Compound & Symmetry & System & Theory & Remark & Result \\
\hline
CaZnOS & P6$_3$mc, #186 & Eu on the Ca site & HSE06 & - & trap level E$_t$ − E$_v$ (+/0) 2.11 eV; trap depth E$_c$ − E$_t$ (+/0) 1.93 eV \\
Bi6HfO8(PO4)2 & C2 & F on O's site, site 2b at 0 0.76 0.5 & r2SCAN with HSE06 band edges & - & trap level E$_t$ − E$_v$ (+/0) 3.83 eV; trap depth E$_c$ − E$_t$ (+/0) 0.28 eV; trap level E$_t$ − E$_v$ (0/−) 3.86 eV; trap depth E$_c$ − E$_t$ (0/−) 0.26 eV \\
Cu$_2$HgSnSe$_3$S & Cm, #8 & H interstitial & HSE06 & - & trap level E$_t$ − E$_v$ (+/0) 0.41 eV; trap depth E$_c$ − E$_t$ (+/0) 0.00 eV \\
BaZn2Si2O7 & Cmcm & Al on Si's site & HSE06 & further charges may be stable & trap level E$_t$ − E$_v$ (+/0) 0.52 eV; trap depth E$_c$ − E$_t$ (+/0) 4.74 eV; trap level E$_t$ − E$_v$ (0/−) 1.06 eV; trap depth E$_c$ − E$_t$ (0/−) 4.21 eV \\